At the r²SCAN level, Ca2Th3BAs3 (space group P63/mcm, No. 193) shows a bulk elastic modulus of 72 GPa.

According to r²SCAN, YSAG (yttrium scandium aluminum garnet) has an enthalpy of formation of -3.71 eV/atom.

In experiments on CuS2 (pyrite type, Pa-3), the density is 4.24 g/cm³. According to vdW-DF3-opt2, copper disulfide (CuS2) (space group Pnnm, No. 58) has a mass density of 4.33 g cm⁻³, an energy relative to competing phases of -35 meV per atom and a total density of states (TDOS) at EF of 0.44 per eV per atom.

At the strained cells' stresses (r2SCAN) level, bismuth tetroxide (BiO2) (space group C2/c, No. 15) shows a longitudinal elastic modulus (AMSET input) of 140 GPa.